trigonal Au2Br2ClCu in P3m1 / DFT (LDA) (remark: doubtful) / density of states within about 0.2 eV of the Fermi level: 0.307 states/eV per atom